r2SCAN molecular dynamics gives the recoil ejection of Hf from the surface of monoclinic HfO2(-111) hydroxylated with 2.3 nm⁻² terminal OH and 2.3 nm⁻² bridging OH (kick along the outward normal to the Hf atom, which has 6 Hf-O bonds to the surface and lies 2.28 Å below the highest atom, 1.31 nm² cell at 0 K, one trajectory after a recoil of 22.24 eV, the departing fragment being the kicked atoms with any ligands that hung on them, less any that have broken away) (remark: may be off, as the trajectory didn't conserve energy well) a rise of the departing fragment (at 109.3 fs) of 3.53 Å, a rise of the departing fragment (at 136.3 fs) of 4.01 Å, a rise of the departing fragment (at 167.8 fs) of 4.52 Å, a rise of the departing fragment (at 200.17 fs) of 5.01 Å, a rise of the departing fragment (at 234.15 fs) of 5.52 Å and a rise of the departing fragment (at 273.15 fs) of 6.00 Å.